ordered Cd0.5Zn0.5Te (R3m) was studied in MACE-MPA-0 (machine-learned potential), where its ΔHf equals -0.48 eV/atom.
A neutral Al vacancy defect (Vac_Al) (site 2 of 2) in AlAs3Ga2 (Pm) (relative to the pure elements, supercell of 24 atoms) was studied in RPBE (remark: doubtful: it includes the strain energy of another functional's geometry), where its defect formation energy equals 3.25 eV.